compound; system; theory; remark; stable charge state at the VBM of 4H-SiC [e]; stable defect charge in the n-type limit (EF = E_CBM) of 4H-SiC [e]
O on C's site near the interface of nitrided SiO2 on the polar faces of 4H-SiC; 6.8 Å into the 4H-SiC from interface 1, the Si face, (0001), of 4H-SiC against nitrided SiO2; HISS; "one site in one model; shallow levels aren't counted"; 2; 0.00